First-principles data

When the (10-13) surface of V2Mn3Al (P-3m1) is calculated with r2SCAN meta-GGA, the work function is 4.4 eV.
We ran phonons at Γ and the response to a field (r²SCAN+rVV10) on Bi2OSe2 (P4/nmm) (temperature: 600, carriers: holes, doping: 19) and found that its polar phonon's effective energy is 21 meV.
When LaNi2Si (R-3m, rhombohedral) is calculated with r²SCAN, from the optical spectrum, the plasma energy of the free electrons is 4.97 eV.
We ran r2SCAN meta-GGA on Zr2Te3 (P-31c, trigonal) and found that its density is 6.50 g/cm³, its energy above competing phases is 8 meV/atom, its cohesive energy is 4.71 eV/atom and its states at Fermi level is 0.45 per eV per atom.
When orthorhombic MgSiN2 (Pna21) (temperature: 300, grain: 1000) is calculated with Boltzmann equation in PBEsol, the mean lattice thermal conductivity at 300 K by the Boltzmann equation in PBEsol is 52.53 W/(m K), the lattice thermal conductivity in its worst direction at 300 K by the Boltzmann equation in PBEsol is 48.03 W/(m K), the ratio of the best direction's lattice thermal conductivity to the worst's at 300 K by the Boltzmann equation in PBEsol is 1.15, the mean width of the phonons, as a share of their frequency, at 300 K by the Boltzmann equation in PBEsol is 0.44 %, the share of the lattice thermal conductivity that is tunnelling between modes at 300 K by the Boltzmann equation in PBEsol is 0.64 % and the mean lattice thermal conductivity in grains of 1000 nm at 300 K by the Boltzmann equation in PBEsol is 40.32 W/(m K). In the lab, it shows a thermal conductivity of 23 W/(m K) (ceramic, 300 K).
We ran Boltzmann equation in r²SCAN+rVV10 on Ga4Se3S (P63mc, hexagonal) and found that its share of the lattice thermal conductivity that is tunnelling between modes at 300 K by the Boltzmann equation in r2SCAN is 0.26 %, its ratio of the best direction's lattice thermal conductivity to the worst's at 300 K by the Boltzmann equation in r2SCAN is 26.83, its lattice thermal conductivity in its worst direction at 300 K by the Boltzmann equation in r2SCAN is 0.94 W/(m K), its mean width of the phonons, as a share of their frequency, at 300 K by the Boltzmann equation in r2SCAN is 0.68 % and its mean lattice thermal conductivity at 300 K by the Boltzmann equation in r2SCAN is 17.11 W/(m K).
We ran optB86b-vdW on Ta8Ir (R-3, rhombohedral) and found that its formation energy is -0.2 eV/atom.
When Er5As4Se (Immm) is calculated with r2SCAN meta-GGA, the density is 8.57 g/cm³, the energy above competing phases is 3 meV/atom and the states at Fermi level is 0.17 per eV per atom.
When the (111) face of Hf8C3N2 (C2/m, monoclinic) is calculated with r2SCAN meta-GGA, the work function is 3.4 eV.
We ran r2SCAN meta-GGA on NaLuMgWO6 (P21, monoclinic) (spin polarization neglected) and found that its volume is 11 Å³/atom.
When the (102) surface of AgSnTe2 (P4/mmm) is calculated with r²SCAN+rVV10, the surface energy is 0.5 J/m2.
We ran r2SCAN meta-GGA on the (01-12) face of Mg13Ir3 (R-3c, rhombohedral) (remark: perhaps lowered by a distortion) and found that its surface energy is 0.9 J/m2.
We ran r2SCAN meta-GGA on TcFe6Ge (Cmmm, orthorhombic) and found that its net magnetic moment is 2.0 μB/atom.
When Hf4PdC3 (R-3m) is calculated with r²SCAN, with independent particles, the film's extinction coefficient k at 248 nm is 1.79 and the film's refractive index n at 248 nm is 2.25.
We ran r²SCAN+rVV10 on CsDyBeTe3 (Cmcm, orthorhombic) and found that its density is 5.49 g/cm³ and its energy above competing phases is 22 meV/atom.
When MgGa2GeN4 (I-42m, tetragonal) is calculated with r²SCAN+rVV10, the formation energy is -0.7 eV/atom.
When ZrMo2Al4 (I4/mmm, tetragonal) is calculated with r2SCAN meta-GGA, the bulk modulus is 158 GPa.
When the (012) face of Sc3InO2 (Pmmn, orthorhombic) is calculated with r2SCAN meta-GGA, the surface energy is 1.2 J/m2.
When Mg2InSbN4 (Pmn21, orthorhombic) is calculated with r2SCAN meta-GGA, the shear modulus is 64 GPa and the Young's modulus is 166 GPa.
We ran r²SCAN+rVV10 on Ge2Se3 (R-3m, rhombohedral) and found that its density is 5.74 g/cm³, its energy above competing phases is 75 meV/atom, its cohesive energy is 3.45 eV/atom and its states at Fermi level is 0.44 per eV per atom.
When La2GeH2 (I4/mmm, tetragonal) is calculated with r2SCAN meta-GGA (remark: without scattering by electrons; metallic, and in good metals electrons carry most of the heat; the lattice part leaves out scattering by electrons, so may be too high), the lattice thermal conductivity along a at 300 K by the Boltzmann equation in r2SCAN is 3.73 W/(m K), the lattice thermal conductivity along b at 300 K by the Boltzmann equation in r2SCAN is 3.73 W/(m K), the lattice thermal conductivity along c at 300 K by the Boltzmann equation in r2SCAN is 2.69 W/(m K), the mean lattice thermal conductivity with one isotope of each element at 300 K by the Boltzmann equation in r2SCAN is 3.41 W/(m K) and the lattice thermal conductivity in its best direction at 300 K by the Boltzmann equation in r2SCAN is 3.73 W/(m K).
We ran r2SCAN meta-GGA on CdAl4As4S (R3m, rhombohedral) and found that its net magnetic moment is 0.0 μB/atom.
We ran r2SCAN meta-GGA on Ti8C3N4 (C2/m, monoclinic) and found that its bulk modulus is 256 GPa.
When HfWSi (P-62m, hexagonal) is calculated with r2SCAN meta-GGA, the net magnetic moment is 0.0 μB/atom.